Calculated properties

- SrPd2AsP3 (Imm2): MACE-MPA-0 (machine-learned potential) maximum zone-centre vibrational frequency of the computational cell 405.7 1/cm
- Cs2Cu2Cd2Se3S (Cm): PET-OMAD-S (machine-learned potential) maximum zone-centre vibrational frequency of the computational cell 370.7 1/cm